Relaxed structures from a DFT study of Se on Si's site at the 90° Shockley partial in Si (Fd-3m)

They can include metastable forms and reference structures, such as a clean host or a free molecule. Learned potentials proposed many of the starting structures, and made any amorphous part.

The defect in the dipole's cell (SeSi575), relaxed in r2SCAN:
576
Lattice="18.8602 -18.9094 0.0129 21.0645 18.9094 -0.0214 0 0 15.3992" pbc="T T T"
Si 19.644 -16.148 0.016
Si 21.831 -15.345 0.019
Si 15.072 -12.999 0.012
Si 21.74 -12.987 0.015
Si 17.293 -12.203 0.016
Si 23.924 -12.155 0.015
Si 10.544 -9.877 0.015
Si 17.261 -9.839 0.015
Si 23.901 -9.813 0.013
Si 19.486 -9.053 0.015
Si 19.514 -6.694 0.018
Si 26.129 -6.688 0.009
Si 8.26 -5.886 0.01
Si 15.066 -5.9 0.01
Si 21.739 -5.902 0.019
Si 28.338 -5.915 0.014
Si 15.163 -3.533 0.011
Si 21.834 -3.546 0.024
Si 3.684 -2.758 0.017
Si 17.437 -2.759 0.014
Si 24.059 -2.746 0.029
Si 17.728 -0.409 0.024
Si 24.269 -0.394 0.042
Si 1.09 0.398 0.023
Si 19.963 0.397 0.015
Si 26.474 0.377 0.048
Si 20.251 2.746 0.018
Si 26.969 2.689 0.002
Si 34.017 2.702 0.004
Si 7.339 2.793 0.003
Si 13.74 2.895 0.021
Si 29.311 3.393 0.032
Si 22.498 3.545 0.023
Si 36.226 3.547 -0.002
Si 15.95 3.603 0.014
Si 29.349 5.801 0.016
Si 16.015 5.938 0.012
Si 22.614 5.903 0.013
Si 31.599 6.627 -0.005
Si 18.225 6.71 0.008
Si 24.86 6.676 0.018
Si 24.892 9.042 0.007
Si 11.644 9.069 -0.01
Si 18.249 9.056 0.004
Si 13.853 9.823 0.021
Si 20.457 9.848 -0.001
Si 27.129 9.823 0.014
Si 13.834 12.155 0.046
Si 20.425 12.204 -0.008
Si 27.104 12.2 0
Si 22.634 12.994 -0.007
Si 22.541 15.353 -0.012
Si 18.113 16.134 -0.02
Si 28.398 -3.559 0.055
Si 30.616 -2.856 0.123
Si 3.354 -0.398 0.078
Si 7.629 0.429 0.072
Si 13.343 0.613 0.269
Si 31.117 -0.606 0.603
Si 11.131 0.618 1.261
Si 33.328 -0.6 1.626
Si 11.718 -3.426 1.809
Si 10.575 2.87 1.764
Si 16.328 -16.146 1.934
Si 18.528 -15.344 1.941
Si 18.425 -12.988 1.938
Si 25.025 -12.955 1.925
Si 13.894 -12.26 1.935
Si 20.631 -12.196 1.939
Si 13.89 -9.868 1.93
Si 20.598 -9.84 1.937
Si 27.188 -9.812 1.909
Si 16.13 -9.066 1.941
Si 29.404 -9.084 1.922
Si 9.43 -9.047 1.942
Si 22.805 -9.039 1.94
Si 29.402 -6.761 1.927
Si 16.162 -6.69 1.946
Si 22.831 -6.69 1.941
Si 9.435 -6.641 1.93
Si 18.407 -5.911 1.946
Si 25.046 -5.905 1.935
Si 11.685 -5.827 1.871
Si 25.13 -3.554 1.942
Si 4.838 -3.536 1.946
Si 33.752 -2.887 1.908
Si 14.054 -2.702 1.915
Si 27.554 -0.418 1.926
Si 37.724 0.404 1.9
Si 23.596 2.747 1.944
Si 4.078 2.763 1.934
Si 16.962 2.752 1.944
Si 32.729 3.378 1.919
Si 19.187 3.545 1.945
Si 25.889 3.503 1.945
Si 6.227 3.612 1.907
Si 12.71 3.732 1.926
Si 32.717 5.793 1.916
Si 19.295 5.9 1.935
Si 25.979 5.877 1.942
Si 12.734 6.039 1.933
Si 14.95 6.736 1.937
Si 21.519 6.697 1.936
Si 8.342 6.774 1.865
Si 28.267 9.021 1.936
Si 14.957 9.063 1.941
Si 21.556 9.057 1.928
Si 17.155 9.847 1.928
Si 23.781 9.844 1.929
Si 17.122 12.19 1.919
Si 23.758 12.209 1.922
Si 19.314 12.987 1.917
Si 25.981 13.006 1.925
Si 19.219 15.338 1.905
Si 21.404 16.142 1.91
Si 21.092 18.502 1.919
Si 31.599 -6.01 2.005
Si 18.507 -3.548 1.953
Si 20.753 -2.754 1.951
Si 27.342 -2.774 1.972
Si 7.06 -2.706 1.957
Si 14.522 -0.373 2.017
Si 20.969 -0.4 1.97
Si 4.483 0.415 1.999
Si 16.739 0.399 1.973
Si 23.207 0.408 1.951
Si 30.374 2.636 2.017
Si 28.246 6.62 1.957
Si 31.582 -3.687 2.062
Si 6.794 -0.339 2.108
Si 29.777 0.333 2.267
Si 11.231 -0.341 3.468
Si 34.269 0.336 3.635
Si 9.466 3.688 3.699
Si 26.089 -9.066 3.843
Si 12.775 -9.035 3.847
Si 12.79 -6.635 3.827
Si 10.658 -2.649 3.757
Si 36.579 -0.416 3.762
Si 1.11 0.405 3.84
Si 26.498 0.369 3.832
Si 33.989 2.699 3.814
Si 13.681 2.784 3.834
Si 36.212 3.53 3.828
Si 9.449 6.013 3.767
Si 18.24 9.036 3.849
Si 20.418 12.193 3.843
Si 27.147 12.248 3.845
Si 16.024 12.958 3.85
Si 22.625 12.982 3.845
Si 22.526 15.34 3.835
Si 18.115 16.146 3.824
Si 19.65 -16.146 3.866
Si 21.835 -15.341 3.87
Si 15.065 -13.013 3.854
Si 21.735 -12.99 3.864
Si 17.288 -12.215 3.86
Si 23.927 -12.191 3.86
Si 10.546 -9.875 3.862
Si 17.262 -9.85 3.861
Si 23.89 -9.848 3.86
Si 19.487 -9.061 3.862
Si 19.518 -6.701 3.864
Si 26.092 -6.739 3.856
Si 28.307 -6.037 3.853
Si 15.051 -5.872 3.869
Si 21.742 -5.905 3.865
Si 8.323 -5.806 3.864
Si 28.329 -3.731 3.864
Si 21.842 -3.551 3.867
Si 34.823 -3.608 3.859
Si 15.122 -3.495 3.878
Si 8.311 -3.39 3.855
Si 3.661 -2.767 3.861
Si 24.067 -2.756 3.866
Si 17.413 -2.744 3.88
Si 3.34 -0.406 3.868
Si 17.69 -0.392 3.949
Si 24.276 -0.402 3.858
Si 13.427 0.426 3.91
Si 19.944 0.402 3.919
Si 20.257 2.75 3.873
Si 26.977 2.696 3.89
Si 7.294 2.896 3.859
Si 15.899 3.549 3.864
Si 22.507 3.548 3.868
Si 29.354 5.816 3.91
Si 15.994 5.899 3.86
Si 22.621 5.91 3.861
Si 31.606 6.629 3.85
Si 18.208 6.686 3.858
Si 24.868 6.691 3.861
Si 11.641 6.779 3.852
Si 11.638 9.099 3.855
Si 24.907 9.063 3.854
Si 13.859 9.814 3.871
Si 20.447 9.837 3.853
Si 27.15 9.855 3.853
Si 13.847 12.136 3.893
Si 30.467 -2.874 3.995
Si 29.318 3.417 3.967
Si 7.704 0.605 4.125
Si 29.902 -0.623 4.477
Si 9.905 0.61 5.128
Si 27.709 -0.613 5.553
Si 10.442 2.855 5.632
Si 11.708 -3.437 5.743
Si 33.44 -0.427 5.668
Si 37.702 0.395 5.689
Si 8.356 6.752 5.718
Si 21.108 18.51 5.735
Si 16.303 -16.156 5.778
Si 18.51 -15.356 5.788
Si 18.414 -12.998 5.789
Si 25.023 -12.941 5.799
Si 13.942 -12.208 5.78
Si 20.623 -12.207 5.79
Si 20.588 -9.851 5.79
Si 13.915 -9.833 5.77
Si 27.195 -9.824 5.763
Si 9.429 -9.05 5.788
Si 22.796 -9.057 5.785
Si 29.401 -9.063 5.793
Si 16.15 -9.049 5.784
Si 16.18 -6.682 5.783
Si 22.818 -6.711 5.79
Si 29.402 -6.742 5.797
Si 9.433 -6.649 5.786
Si 31.609 -6.006 5.824
Si 18.424 -5.906 5.789
Si 25.028 -5.939 5.783
Si 11.68 -5.834 5.766
Si 4.821 -3.554 5.779
Si 25.093 -3.604 5.789
Si 18.53 -3.547 5.791
Si 27.305 -2.895 5.773
Si 20.779 -2.75 5.795
Si 33.712 -2.792 5.761
Si 7.029 -2.709 5.771
Si 14.014 -2.696 5.827
Si 21.055 -0.401 5.814
Si 4.321 0.409 5.82
Si 23.294 0.404 5.806
Si 16.947 2.748 5.796
Si 4.08 2.773 5.783
Si 23.596 2.754 5.795
Si 19.181 3.541 5.794
Si 25.871 3.526 5.796
Si 32.861 3.504 5.773
Si 6.235 3.633 5.803
Si 12.654 3.589 5.759
Si 12.7 5.935 5.765
Si 19.292 5.899 5.786
Si 25.972 5.892 5.79
Si 32.786 5.878 5.769
Si 14.917 6.688 5.782
Si 21.52 6.69 5.787
Si 28.228 6.662 5.806
Si 14.942 9.023 5.787
Si 21.555 9.05 5.778
Si 28.258 9.047 5.786
Si 17.146 9.816 5.772
Si 23.781 9.833 5.781
Si 17.126 12.158 5.761
Si 23.753 12.198 5.771
Si 19.31 12.987 5.764
Si 25.974 12.991 5.769
Si 19.226 15.345 5.751
Si 21.412 16.147 5.758
Si 31.588 -3.684 5.863
Si 6.528 -0.374 5.884
Si 16.572 0.408 5.872
Si 30.637 2.675 5.867
Si 14.252 -0.334 5.962
Si 31.253 0.367 6.082
Si 9.812 -0.372 7.313
Si 10.407 -2.681 7.6
Si 36.733 -0.411 7.647
Si 26.782 0.328 7.574
Si 34.524 0.368 7.575
Si 9.462 3.68 7.591
Si 9.44 6.003 7.645
Si 19.642 -16.149 7.715
Si 21.829 -15.346 7.719
Si 15.074 -12.997 7.711
Si 21.739 -12.989 7.715
Si 17.295 -12.202 7.716
Si 23.923 -12.158 7.715
Si 10.55 -9.867 7.715
Si 17.264 -9.836 7.715
Si 23.9 -9.816 7.713
Si 12.786 -9.054 7.698
Si 19.49 -9.05 7.715
Si 26.107 -9.034 7.69
Si 12.814 -6.668 7.677
Si 19.521 -6.69 7.718
Si 26.132 -6.694 7.705
Si 8.26 -5.886 7.71
Si 15.07 -5.896 7.71
Si 21.749 -5.898 7.716
Si 28.346 -5.933 7.72
Si 28.402 -3.591 7.721
Si 34.826 -3.634 7.657
Si 8.185 -3.512 7.7
Si 15.167 -3.53 7.712
Si 21.857 -3.54 7.722
Si 3.683 -2.758 7.717
Si 17.442 -2.756 7.717
Si 24.094 -2.749 7.713
Si 17.742 -0.407 7.731
Si 24.459 -0.408 7.666
Si 1.085 0.397 7.723
Si 19.987 0.397 7.725
Si 20.259 2.747 7.72
Si 27.029 2.688 7.678
Si 34.021 2.702 7.699
Si 7.338 2.793 7.704
Si 13.737 2.897 7.722
Si 29.338 3.432 7.73
Si 22.509 3.541 7.721
Si 36.229 3.547 7.696
Si 15.946 3.606 7.715
Si 29.364 5.827 7.713
Si 16.012 5.94 7.712
Si 22.617 5.9 7.715
Si 31.612 6.641 7.694
Si 11.643 6.746 7.687
Si 18.222 6.713 7.709
Si 24.865 6.667 7.721
Si 24.895 9.037 7.711
Si 11.642 9.069 7.693
Si 18.248 9.058 7.704
Si 13.857 9.806 7.71
Si 27.129 9.824 7.714
Si 20.455 9.851 7.7
Si 13.842 12.131 7.725
Si 20.424 12.206 7.692
Si 27.104 12.2 7.701
Si 16.028 12.939 7.675
Si 22.633 12.996 7.694
Si 22.54 15.354 7.688
Si 18.119 16.135 7.672
Si 30.619 -2.865 7.823
Si 3.351 -0.398 7.778
Si 7.628 0.429 7.772
Si 13.337 0.615 7.972
Si 31.174 -0.609 8.243
Si 11.127 0.619 8.963
Si 33.341 -0.612 9.33
Si 11.718 -3.426 9.509
Si 10.573 2.871 9.465
Si 16.326 -16.147 9.635
Si 18.527 -15.344 9.641
Si 18.425 -12.987 9.638
Si 25.024 -12.955 9.626
Si 13.902 -12.254 9.635
Si 20.632 -12.194 9.639
Si 13.896 -9.862 9.63
Si 20.601 -9.838 9.637
Si 27.187 -9.812 9.612
Si 16.135 -9.061 9.642
Si 29.402 -9.085 9.632
Si 9.432 -9.046 9.642
Si 22.809 -9.035 9.639
Si 29.401 -6.763 9.637
Si 16.168 -6.685 9.646
Si 22.841 -6.684 9.639
Si 9.435 -6.641 9.63
Si 18.416 -5.906 9.645
Si 25.058 -5.898 9.631
Si 11.686 -5.826 9.571
Si 4.836 -3.536 9.647
Si 25.161 -3.546 9.636
Si 33.779 -2.896 9.599
Si 27.384 -2.776 9.647
Si 14.054 -2.701 9.614
Si 20.775 -2.75 9.645
Si 21.065 -0.401 9.647
Si 27.69 -0.431 9.607
Si 23.354 0.39 9.608
Si 37.714 0.402 9.602
Si 23.623 2.739 9.637
Si 4.076 2.762 9.634
Si 16.962 2.755 9.643
Si 32.747 3.391 9.618
Si 19.188 3.547 9.642
Si 25.921 3.467 9.635
Si 6.226 3.611 9.607
Si 12.707 3.733 9.627
Si 32.727 5.803 9.615
Si 19.295 5.902 9.634
Si 25.995 5.853 9.639
Si 12.732 6.041 9.634
Si 14.949 6.738 9.637
Si 21.519 6.698 9.635
Si 8.341 6.774 9.567
Si 28.268 9.023 9.637
Si 14.956 9.064 9.641
Si 21.555 9.057 9.628
Si 17.154 9.848 9.627
Si 23.781 9.844 9.629
Si 17.121 12.191 9.618
Si 23.757 12.209 9.622
Si 19.312 12.989 9.617
Si 25.981 13.006 9.626
Si 19.217 15.34 9.604
Si 21.401 16.144 9.61
Si 21.085 18.503 9.62
Si 31.613 -6.057 9.681
Si 31.634 -3.751 9.715
Si 18.521 -3.542 9.651
Si 7.058 -2.706 9.657
Si 14.522 -0.372 9.715
Si 4.48 0.415 9.699
Si 16.738 0.401 9.671
Si 30.406 2.658 9.703
Si 28.254 6.621 9.657
Si 6.793 -0.339 9.808
Si 29.9 0.348 9.903
Si 11.229 -0.342 11.168
Si 34.254 0.331 11.348
Si 9.465 3.688 11.4
Si 26.093 -9.053 11.545
Si 12.776 -9.035 11.547
Si 12.791 -6.634 11.527
Si 28.394 -3.674 11.546
Si 10.657 -2.65 11.457
Si 36.569 -0.415 11.472
Si 1.106 0.406 11.541
Si 26.572 0.369 11.494
Si 33.988 2.697 11.518
Si 13.681 2.784 11.532
Si 36.212 3.528 11.531
Si 9.449 6.013 11.468
Si 18.238 9.038 11.549
Si 24.911 9.056 11.548
Si 20.415 12.194 11.543
Si 27.147 12.247 11.546
Si 22.623 12.984 11.544
Si 22.522 15.341 11.536
Si 18.117 16.148 11.527
Si 19.65 -16.144 11.566
Si 21.835 -15.338 11.57
Si 15.065 -13.014 11.556
Si 21.737 -12.987 11.564
Si 17.289 -12.214 11.561
Si 23.928 -12.186 11.561
Si 10.548 -9.876 11.562
Si 17.264 -9.848 11.561
Si 23.895 -9.84 11.561
Si 19.49 -9.057 11.562
Si 19.525 -6.697 11.564
Si 26.102 -6.721 11.558
Si 28.311 -5.999 11.562
Si 15.053 -5.871 11.568
Si 21.751 -5.899 11.563
Si 8.322 -5.807 11.564
Si 34.827 -3.611 11.562
Si 15.124 -3.494 11.575
Si 21.853 -3.544 11.567
Si 8.31 -3.391 11.555
Si 30.572 -2.92 11.632
Si 3.658 -2.767 11.562
Si 24.085 -2.756 11.556
Si 17.417 -2.744 11.574
Si 3.337 -0.406 11.568
Si 17.712 -0.394 11.63
Si 24.336 -0.409 11.585
Si 13.425 0.426 11.607
Si 19.98 0.398 11.585
Si 20.265 2.749 11.564
Si 27.008 2.703 11.616
Si 7.293 2.895 11.559
Si 22.516 3.541 11.556
Si 15.898 3.553 11.563
Si 29.36 5.814 11.611
Si 15.992 5.904 11.561
Si 22.625 5.905 11.555
Si 31.611 6.629 11.551
Si 18.207 6.688 11.557
Si 24.874 6.679 11.553
Si 11.641 6.778 11.555
Si 11.639 9.099 11.56
Si 13.86 9.813 11.574
Si 20.446 9.838 11.552
Si 27.151 9.854 11.554
Si 13.848 12.133 11.594
Si 16.024 12.956 11.551
Si 29.343 3.414 11.665
Si 7.704 0.605 11.824
Si 30.117 -0.682 11.98
Si 9.906 0.61 12.828
Si 10.443 2.854 13.331
Si 11.708 -3.437 13.442
Se 27.756 -0.518 13.404
Si 33.426 -0.428 13.388
Si 37.7 0.394 13.394
Si 8.356 6.755 13.417
Si 21.107 18.511 13.438
Si 16.303 -16.156 13.481
Si 18.511 -15.355 13.49
Si 18.417 -12.995 13.489
Si 25.024 -12.939 13.499
Si 13.937 -12.214 13.481
Si 20.626 -12.201 13.49
Si 13.912 -9.837 13.47
Si 20.594 -9.842 13.49
Si 27.196 -9.82 13.463
Si 9.428 -9.054 13.488
Si 16.148 -9.051 13.483
Si 29.4 -9.054 13.494
Si 22.804 -9.043 13.485
Si 9.433 -6.651 13.486
Si 16.178 -6.684 13.482
Si 22.828 -6.691 13.492
Si 29.402 -6.73 13.497
Si 31.612 -6.005 13.53
Si 18.422 -5.907 13.486
Si 25.046 -5.91 13.487
Si 11.679 -5.835 13.465
Si 4.821 -3.554 13.478
Si 25.102 -3.558 13.498
Si 18.526 -3.549 13.487
Si 27.34 -2.895 13.473
Si 20.775 -2.751 13.49
Si 33.721 -2.79 13.467
Si 7.029 -2.71 13.471
Si 14.014 -2.697 13.523
Si 21.041 -0.401 13.5
Si 4.321 0.409 13.519
Si 23.27 0.411 13.497
Si 16.949 2.748 13.491
Si 4.08 2.775 13.482
Si 23.585 2.756 13.495
Si 19.183 3.538 13.486
Si 25.859 3.526 13.499
Si 32.853 3.492 13.476
Si 6.236 3.634 13.503
Si 12.656 3.587 13.459
Si 12.702 5.932 13.465
Si 19.293 5.897 13.482
Si 25.969 5.891 13.489
Si 32.781 5.867 13.471
Si 14.916 6.694 13.486
Si 21.521 6.688 13.48
Si 28.228 6.654 13.506
Si 14.94 9.032 13.496
Si 21.555 9.048 13.474
Si 28.258 9.041 13.486
Si 17.146 9.817 13.474
Si 23.782 9.831 13.474
Si 17.124 12.158 13.464
Si 23.752 12.196 13.466
Si 19.309 12.988 13.466
Si 25.974 12.99 13.469
Si 19.221 15.345 13.456
Si 21.409 16.147 13.461
Si 31.602 -3.686 13.565
Si 6.528 -0.374 13.583
Si 16.58 0.406 13.555
Si 30.631 2.65 13.569
Si 14.258 -0.335 13.653
Si 31.221 0.334 13.786
Si 9.813 -0.372 15.012
Si 10.408 -2.682 15.299
Si 34.525 0.372 15.28
Si 9.463 3.68 15.29
Si 9.441 6.003 15.344
Si 12.78 -9.061 15.397
Si 26.107 -9.029 15.388
Si 12.811 -6.673 15.376
Si 34.817 -3.631 15.37
Si 8.186 -3.512 15.398
Si 36.732 -0.411 15.353
Si 11.645 6.745 15.384
Si 16.026 12.942 15.38
